Simulation summary

compound; space group; system; functional; remark; result
YbNi₄Cd; F4̄3m; -; HSE06; doubtful; spin polarization near the Fermi level -58.61 %
Mo₃Se₃I; R3̄; neutral molybdenum vacancy, 28-atom supercell; HISS; doubtful: the average over energy may be far from the value at the Fermi level itself, and can even change the other way; DOS within ~0.4 eV of EF 0.160 states/eV per atom
TiVO₄; C2/m; (001) face, t_film = 18.5 Å; HSE06; -; magnetization M 0.17 Bohr magnetons per atom
cubic BaZrO₃; Pm3̄m; palladium replacing zirconium, 1 in every 8 substituted; PBEsol; -; substitutional energy 9.26 eV